Simulation summary

When orthorhombic KEr2CuSe4 in No. 63 is calculated with HSE (remark: 4f levels left out), the calculated band gap is 1.75 eV.
When monoclinic NaLiAg2Cl6 in No. 15 is calculated with HSE, the calculated band gap is 0.00 eV.